crystal & symmetry & functional & result \\
\hline
rhombohedral GaAlSe$_3$ & R3m, #160 & at 0 K, r2SCAN+rVV10 & maximum clamped Pockels coefficient r^S 9.11 pm/V; maximum clamped electro-optic figure of merit n³r 153.3 pm/V; maximum clamped electro-optic figure of merit n³r/ε (ε along the field) 20.22 pm/V \\
orthorhombic YBiAl$_2$O$_6$ & Pmc2$_1$, #26 & at 0 K, r2SCAN & maximum clamped Pockels coefficient r^S 6.48 pm/V; maximum clamped electro-optic figure of merit n³r 69.1 pm/V; highest ratio of constant-strain n³r to relative permittivity along the field 1.44 pm/V \\
monoclinic KAgTa$_2$Si$_4$O$_{14}$ & Pc, #7 & at 0 K, r2SCAN & maximum clamped Pockels coefficient r^S 28.51 pm/V; maximum clamped electro-optic figure of merit n³r 177.6 pm/V; highest ratio of constant-strain n³r to relative permittivity along the field 10.50 pm/V \\
monoclinic KB$_{18}$N$_{18}$(N$_3$) & Pm, #6 & at 0 K, r2SCAN+rVV10 & maximum clamped Pockels coefficient r^S 4.79 pm/V; maximum clamped electro-optic figure of merit n³r 37.3 pm/V; maximum clamped electro-optic figure of merit n³r/ε (ε along the field) 6.11 pm/V \\
tetragonal ordered K$_{0.6}$Li$_{0.4}$NbO$_3$ & P4bm, #100 & at 0 K, r2SCAN & maximum clamped Pockels coefficient r^S 35.34 pm/V; maximum clamped electro-optic figure of merit n³r 334.9 pm/V; highest ratio of constant-strain n³r to relative permittivity along the field 8.14 pm/V \\
TbPoF & P213 & at 0 K, r2SCAN & maximum clamped Pockels coefficient r^S 5.99 pm/V; highest ratio of constant-strain n³r to relative permittivity along the field 6.78 pm/V; maximum clamped electro-optic figure of merit n³r 132.6 pm/V \\
Sr3NdF9 & P4mm & at 0 K, r2SCAN & maximum clamped Pockels coefficient r^S 2.82 pm/V; maximum clamped electro-optic figure of merit n³r 10.1 pm/V; highest ratio of constant-strain n³r to relative permittivity along the field 0.72 pm/V \\
monoclinic KSbSe$_2$ & Cc, #9 & at 0 K, r2SCAN+rVV10 & maximum clamped Pockels coefficient r^S 20.45 pm/V; maximum clamped electro-optic figure of merit n³r 342.2 pm/V; maximum clamped electro-optic figure of merit n³r/ε (ε along the field) 33.32 pm/V \\
orthorhombic SbIF$_2$ & Pca2$_1$, #29 & at 0 K, r2SCAN+D4 & maximum clamped Pockels coefficient r^S 35.72 pm/V; maximum clamped electro-optic figure of merit n³r 461.4 pm/V; maximum clamped electro-optic figure of merit n³r/ε (ε along the field) 35.69 pm/V \\
triclinic NaLaSn$_2$(P$_2$S$_6$)$_2$ & P1, #1 & at 0 K, r2SCAN & maximum clamped Pockels coefficient r^S 13.50 pm/V; highest ratio of constant-strain n³r to relative permittivity along the field 12.05 pm/V; maximum clamped electro-optic figure of merit n³r 208.5 pm/V \\
rhombohedral LiBaMgInTe$_3$ & R3m, #160 & at 0 K, r2SCAN+rVV10 & maximum clamped Pockels coefficient r^S 2.40 pm/V; maximum clamped electro-optic figure of merit n³r 40.6 pm/V; maximum clamped electro-optic figure of merit n³r/ε (ε along the field) 3.37 pm/V \\
GaPSe4 & I-4 & at 0 K, r2SCAN & maximum clamped Pockels coefficient r^S 6.49 pm/V; highest ratio of constant-strain n³r to relative permittivity along the field 11.83 pm/V; maximum clamped electro-optic figure of merit n³r 104.3 pm/V \\
monoclinic K$_3$TaNb$_2$O$_6$(BO$_3$)$_2$ & Cm, #8 & at 0 K, r2SCAN & maximum clamped Pockels coefficient r^S 50.33 pm/V; maximum clamped electro-optic figure of merit n³r 422.2 pm/V; highest ratio of constant-strain n³r to relative permittivity along the field 5.93 pm/V \\
monoclinic YAlTiO$_5$ & C2/c, #15 & at 0 K, the Pockels tensor & maximum clamped Pockels coefficient r^S 0.00 pm/V; highest ratio of constant-strain n³r to relative permittivity along the field 0.00 pm/V; maximum clamped electro-optic figure of merit n³r 0.0 pm/V \\